DFT results

With r2SCAN, we obtain for ThCoGa (space group P-62m) an unscreened free-carrier plasma energy ħω_p of 3.15 eV, a lowest unscreened intraband plasma energy over electric-field directions of 2.74 eV, a lowest plasmon energy of 15.09 eV, an opaque-surface solar absorptance α_sol of 40 %, a visible light transmittance of a 10 nm film of 19 % and a spectral width of the indefinite-permittivity range of 0.00 eV. Calculations on MgCdP2O7 (space group C2) with r2SCAN shifted to the HSE06 gap yield a long-wavelength refractive index of 1.66, an electronic part of the relative permittivity (εel) of 2.77, an index of refraction at 589 nm of 1.68, a birefringence in the long-wavelength limit of 0.025, a refractive-index anisotropy at 589 nm of 0.026 and a reciprocal dispersive power of 74.